At the HSE06 ΔSCF on r2SCAN+rVV10 geometries level, a C atom (bonded to 3 H and N; one of 2 alike) of intact adsorbed SiMe3(NMe2) on bare α-Al2O3(0001) (coverage 0.73 per nm²) (remark: not checked against measurements) shows a C 1s core-level shift relative to C bonded to 3 H and one N in gas-phase SiMe3(NMe2) of -0.09 eV.
According to PBEsol ΔSCF on r2SCAN+rVV10 geometries, a C atom (in C5H5; bonded to H and 2 C, and to Si of the surface) of reacted MgCp2 (split into C5H5Mg (on Ni) and C5H5 (on Ni and Si)) on clean (010) face of orthorhombic NiSi (Pnma, shortest axis b) (surface coverage 0.89 nm⁻²) (remark: not checked against measurements; the thin slab distorts; the surface is metastable, as it has a lower form; other products may be lower) has a core-level C 1s binding-energy shift (relative to C bonded to H, 2 C and Mg in gaseous MgCp2, after adding the adsorbate-free surface's work function) of -0.92 eV.
According to HSE06 ΔSCF on r2SCAN+rVV10 geometries, a C atom (in C13H17HfO; bonded to 3 C and Hf; one of 2 alike) of the adsorbed product of the step N-H* + Hf(MeCp)2Me(OMe) → N-Hf(MeCp)2(OMe)* + CH4 on β-Si3N4(0001) with 6.0 NH2 and 6.0 NH per nm² (coverage 0.67 per nm²) (remark: not checked against measurements; the product may have lower forms) has a core-level C 1s binding-energy shift (relative to C bonded to 3 C and Hf in gaseous Hf(MeCp)2Me(OMe)) of -0.90 eV.
At the RPBE ΔSCF on r2SCAN+rVV10 geometries level, a C atom (in C8H8O2Ru; bonded to 2 H and 2 C; one of 2 alike) of reacted tricarbonyl(1,3-cyclohexadiene)ruthenium (split into C8H8O2Ru (on Ru) and CO (on Ru)) on adsorbate-free Ru(0001) (surface coverage 0.99 nm⁻²) (remark: not checked against measurements; other products may be lower; a charge-transfer final state, so the main line may lie higher) shows a core-level C 1s binding-energy shift (relative to C bonded to 2 H and 2 C in gaseous Ru(chd)(CO)3, after adding the adsorbate-free surface's work function) of -1.06 eV.
At the PBEsol ΔSCF on r2SCAN+rVV10 geometries level, a C atom (bonded to 3 H and C; one of 2 alike) of intact adsorbed acetylacetone (enol) on clean (100) facet of the cubic polymorph of TaN (distorted structure) (surface coverage 0.65 nm⁻²) (remark: not checked against measurements; the thin slab distorts; the surface is metastable, as it has a lower form; the slab is probably too thin, so it may be 0.4 eV off; at best metastable, as a reacted form is lower) shows a core-level C 1s binding-energy shift (relative to C bonded to 3 H and C in gaseous Hacac, 1.49 Å from its heavy neighbour, after adding the adsorbate-free surface's work function) of -2.50 eV.
At the PBEsol ΔSCF on r2SCAN+rVV10 geometries level, a C atom (in C9H24HfN3; bonded to 3 H and C; one of 3 alike) of the adsorbed product of the step O-H* + Hf(NEtMe)4 → O-Hf(NEtMe)3* + HNEtMe on hydroxylated m-ZrO2(-111) at a bridging OH coverage of 4.5 nm⁻² (surface coverage 0.75 nm⁻²) (remark: not checked against measurements; the product may have lower forms) shows a BE(C 1s) − BE(C 1s of C bonded to 3 H and one C in Hf(NEtMe)4 gas) of -0.55 eV.
At the HSE06 ΔSCF on r2SCAN+rVV10 geometries level, a C atom (bonded to 2 H and 2 C; one of 2 alike) of intact adsorbed BuNH2 on dried amorphous SiO2 substrate with exposed, strained silicon sites and 1.4 × 10¹⁴ free OH groups per cm² (surface coverage 0.69 nm⁻²) (remark: not checked against measurements; one small patch, and a learned potential made the glass; the surface is metastable, as it has a lower form) shows a core-level C 1s binding-energy shift (relative to C bonded to 2 H and 2 C in gaseous BuNH2, 1.52 and 1.52 Å from its heavy neighbours) of 0.26 eV.
At the r2SCAN ΔSCF level, B on Si's site in 4H-SiC (P63mc) (4H polytype, charge -1, on the Si site with 4 C at 1.89 to 1.90 Å, atom: C with 1 B at 1.78 Å and 3 Si at 1.88 Å, 1.8 Å from the defect) (remark: such values missed their lab check) shows a C 1s core-level shift relative to the same site in the perfect crystal of -0.66 eV, a C 1s core-level binding energy shift relative to the average over C sites in the perfect crystal of -0.69 eV, a C 1s BE shift due to initial-state effects, relative to the same lattice site in the pristine bulk of -0.60 eV and a final-state relaxation contribution to the C 1s BE shift from the perfect-lattice value at the same site of -0.06 eV.
At the PBEsol ΔSCF on r2SCAN+rVV10 geometries level, a C atom (bonded to 3 H and N) of intact adsorbed MeNH2 on bare (110) face of NiAl (surface coverage 1.08 nm⁻²) (remark: not checked against measurements) shows a core-level C 1s binding-energy shift (relative to C bonded to 3 H and N in gaseous MeNH2, after adding the adsorbate-free surface's work function) of -0.62 eV.
According to PBEsol ΔSCF on r2SCAN+rVV10 geometries, a C atom (in C5H5; bonded to H and 2 C, and to 2 Mo of the surface; one of 4 alike) of the adsorbed product of the step RuCp2 → Ru(C5H5)* + C5H5* on bare Mo(110) (coverage 0.89 per nm²) (remark: not checked against measurements; the product may have lower forms) has a C 1s core-level shift relative to C bonded to H, 2 C and Ru in gas-phase RuCp2 (adsorbate-free surface's work function added) of -1.09 eV.
At the PBEsol ΔSCF on r2SCAN+rVV10 geometries level, a C atom (bonded to O and 2 C, and to O of the surface) of intact adsorbed hexafluoroacetylacetone (enol) on amorphous HfO2 with 6.7 OH per nm² (coverage 0.84 per nm²) (remark: not checked against measurements; one small patch, and a learned potential made the glass; at best metastable, as a reacted form is lower; a bond of the surface opens) shows a C 1s binding energy shift relative to C bonded to O and 2 C in gas-phase Hhfac (heavy-atom neighbors at 1.31, 1.36 and 1.52 Å) of -0.85 eV.
At the RPBE ΔSCF on r2SCAN+rVV10 geometries level, a C atom (in CH3S; bonded to 3 H and S; one of 2 alike) of reacted Me2S2 (split into 2 × CH3S (on Cu)) on bare Cu(111) (coverage 1.14 per nm²) (remark: not checked against measurements; other products may be lower) shows a core-level C 1s binding-energy shift (relative to C bonded to 3 H and S in gaseous Me2S2, after adding the adsorbate-free surface's work function) of -1.89 eV.